Computed values

Crystal	Case	Functional	Remark	Result
amorphous In-Zn oxide (In:Zn = 5:1)	In atom (bonded to 6 O; 3.02 Å from the defect) at an O vacancy holding two H (charge 0; as two H on metals; the missing O was bonded to 3 In; nearest metals In at 1.8 Å, In at 2.2 Å, In at 2.3 Å, In at 3.1 Å and In at 3.3 Å)	LAK on r2SCAN geometries	such values missed their lab check, which had only other elements; a learned potential made the glass; includes a lasting rearrangement of the glass	¹¹⁵In quadrupolar coupling constant C_Q -222 MHz
amorphous In-Zn-O with In:Zn = 2:1	In atom (bonded to 5 O; 2.97 Å from the defect) at an O vacancy holding one H (charge +1; as H on metal; the missing O was bonded to 2 In and 2 Zn; nearest metals Zn at 1.8 Å, Zn at 2.0 Å, In at 2.1 Å, In at 3.0 Å and In at 3.7 Å)	LAK on r2SCAN geometries	such values missed their lab check, which had only other elements; a learned potential made the glass; includes a lasting rearrangement of the glass	¹¹⁵In quadrupolar coupling constant C_Q 189 MHz
a-InGaZnO (In:Ga:Zn = 10:1:1)	In atom (bonded to 5 O; 3.65 Å from the defect) at interstitial H (charge -1; as H on metal; nearest metals In at 1.8 Å, Zn at 2.2 Å, In at 2.8 Å, In at 3.2 Å and In at 3.2 Å)	r²SCAN	such values missed their lab check, which had only other elements; a learned potential made the glass; usually not the lowest form at this charge; includes a lasting rearrangement of the glass	¹¹⁵In quadrupolar coupling constant C_Q 324 MHz; ηQ 0.69
a-InGaZnO (In:Ga:Zn = 2:3:1)	In atom (bonded to 5 O; 3.47 Å from the defect) at an O vacancy (charge 0; the missing O was bonded to 1 In, 1 Ga and 1 Zn; nearest metals In at 1.8 Å, Ga at 2.0 Å, Zn at 2.2 Å, In at 3.3 Å and In at 3.5 Å)	HSE06 on r2SCAN geometries	such values missed their lab check, which had only other elements; a learned potential made the glass; includes a lasting rearrangement of the glass	¹¹⁵In quadrupolar coupling constant C_Q 201 MHz
amorphous In-Ga-Zn oxide (In:Ga:Zn = 3:2:1)	In atom (bonded to 6 O; 3.97 Å from the defect) at an O vacancy (charge 0; the missing O was bonded to 2 In, 1 Ga and 1 Zn; nearest metals Zn at 1.5 Å, Ga at 1.7 Å, In at 2.2 Å, In at 2.7 Å and In at 3.2 Å)	LAK on r2SCAN geometries	such values missed their lab check, which had only other elements; a learned potential made the glass	¹¹⁵In quadrupolar coupling constant C_Q -160 MHz
amorphous In-Zn-O with In:Zn = 1:1	In atom (bonded to 6 O; 3.33 Å from the defect) at an O vacancy holding one H (charge +1; as H on metal; the missing O was bonded to 2 In and 2 Zn; nearest metals Zn at 1.9 Å, In at 2.1 Å, In at 2.2 Å, Zn at 2.3 Å and Zn at 3.0 Å)	LAK on r2SCAN geometries	such values missed their lab check, which had only other elements; a learned potential made the glass	¹¹⁵In quadrupolar coupling constant C_Q 240 MHz
amorphous In-Ga oxide (In:Ga = 3:1)	In atom (bonded to 5 O; to 6 O without the defect; 3.80 Å from the defect) at interstitial H (charge -1; as a hydroxyl; nearest metals Ga at 2.3 Å, Ga at 2.4 Å, In at 2.8 Å, In at 3.0 Å and In at 3.1 Å)	LAK on r2SCAN geometries	such values missed their lab check, which had only other elements; a learned potential made the glass; it may ionize in a larger cell; metals trap two of the electrons, and in HSE06 such forms are almost never as stable as charge +1	¹¹⁵In quadrupolar coupling constant C_Q 272 MHz
a-InGaZnO (In:Ga:Zn = 3:1:1)	In atom (bonded to 5 O; 3.43 Å from the defect) at interstitial H (charge -1; as H on metal; nearest metals Zn at 1.6 Å, In at 1.9 Å, In at 3.0 Å, In at 3.4 Å and In at 3.5 Å)	LAK on r2SCAN geometries	such values missed their lab check, which had only other elements; a learned potential made the glass; usually not the lowest form at this charge	¹¹⁵In quadrupolar coupling constant C_Q -257 MHz